Computed values

crystal & system & method & remark & 200 °C forward rate constant, log10(k/s⁻¹) & 300 °C forward rate constant, log10(k/s⁻¹) & 400 °C forward rate constant, log10(k/s⁻¹) \\
\hline
reaction Ru(dmpd)2* → Ru(dmpd)* + dmpd* on Ru(10-15) precovered with 5.9 CO per nm² & 1.69 nm² cell, dmpd: 2,4-dimethylpentadienyl & harmonic transition-state theory on rev-vdW-DF2 & this method missed its lab check on clean surfaces' barriers; a lower path may have been missed; DFT didn't follow the whole path; may be too fast, as any rise to the separated fragments isn't counted & 10.9 & 11.3 & 11.6 \\